Computed values

Ba$_2$GeSbTe$_5$ (Cmc2$_1$, No. 36) was studied in r2SCAN+rVV10, where its states at Fermi level with spin-orbit coupling equals 0.09 per eV per atom. Within r2SCAN meta-GGA, TiTaMo$_6$ (P4/mmm, No. 123) is found to have a states at Fermi level with spin-orbit coupling of 0.56 per eV per atom. La$_2$Au$_3$Al (Fmmm, No. 69) was studied in r2SCAN meta-GGA, where its states at Fermi level with spin-orbit coupling equals 0.70 per eV per atom. Na3Rh2USe6 (No. 12) was studied in r2SCAN meta-GGA, where its states at Fermi level with spin-orbit coupling equals 0.08 per eV per atom.